First-principles data

A C atom (in a molecule with no bond to the surface; bonded to H and 2 C; one of 5 alike) of intact adsorbed PhSH on amorphous SiO2 with 4.1 OH per nm² (coverage 0.69 per nm²) was studied in PBEsol ΔSCF on r2SCAN+rVV10 geometries (remark: not checked against measurements; one small patch, and a learned potential made the glass; the surface is metastable, as it has a lower form), where its core-level C 1s binding-energy shift (relative to C bonded to H and 2 C in gaseous PhSH, 1.39 and 1.39 Å from its heavy neighbours) equals -0.79 eV.